crystal	space group	system	functional	remark	γ_surf [J m-2]
Pt4Cu5Al	P-1, no. 2	(100) surface plane, t_film = 8.4 Å	HSEsol	doubtful: it includes the strain energy of another functional's geometry	2.02
ZnO	Pnma	(100) surface, 8.5 Å film	r2SCAN	-	0.85
zinc diphosphide	Pna2_1, no. 33	(100) surface plane, t_film = 18.4 Å	MS-PBEl	doubtful: it includes the strain energy of another functional's geometry	0.47
ScZr7	Immm	(010) surface, 9.8 Å film	N12	doubtful: it includes the strain energy of another functional's geometry	1.94